With r²SCAN+rVV10, we obtain for a vacuum-separated Hf0.5Zr0.5O2 (111) slab containing 5 cation planes and constructed from the nonpolar orthorhombic structure (space group Pbcn) (indices for lattice parameters 4.9, 5.7 and 5.2 Å, cation planes alternately Hf and Zr, ε_biaxial = -1.5%, pristine surfaces) (remark: not checked against measurements; it may have no barrier to the lower form; only metastable) a cation interlayer distance d_1,2, counted from the positive polar face of 2.863 angstrom, a cation interlayer distance d_2,3, counted from the positive polar face of 2.907 angstrom, a cation interlayer distance d_3,4, counted from the positive polar face of 2.983 angstrom and a cation interlayer distance d_4,5, counted from the positive polar face of 3.129 angstrom.
With r²SCAN+rVV10, we obtain for an unsupported 8-cation-layer (110) slab cleaved from ferroelectric o-HfO2 (Pca21) (polar c axis, 1 O adsorbed as peroxide per 36 Å² cell on each surface) (remark: not checked against measurements) a distance between cation planes 1 and 2, counting inward from the surface (average of top and bottom faces) of 1.435 angstrom, a distance between cation planes 2 and 3, counting inward from the surface (average of top and bottom faces) of 2.114 angstrom, a distance between cation planes 3 and 4, counting inward from the surface (average of top and bottom faces) of 1.548 angstrom and a distance between cation planes 4 and 5, counting inward from the surface (average of top and bottom faces) of 2.060 angstrom.
Calculations on the 5-cation-layer CeO2(111) slab (fluorite, Fm-3m) in vacuum (clean slab with optimized in-plane lattice vectors, areas as cleaved) with r²SCAN+rVV10 (remark: not checked against measurements) yield a distance between cation planes 1 and 2, counting inward from the surface (average of top and bottom faces) of 3.172 angstrom and a distance between cation planes 2 and 3, counting inward from the surface (average of top and bottom faces) of 3.193 angstrom.